Simulation summary

MACE-MPA-0 (machine-learned potential) gives monoclinic Ge<sub>5</sub>Si<sub>7</sub>C<sub>4</sub> (space group Pm, no. 6) (-1% uniaxial deformation along [001]) a volume of 16 Å3/atom.
MS-PBEl predicts that orthorhombic Al<sub>3</sub>In<sub>3</sub>PSb<sub>5</sub> (space group Pmm2, no. 25) has a mean density of states in a window of roughly ±0.4 eV centred on E<sub>F</sub> of 0.392 states/eV per atom.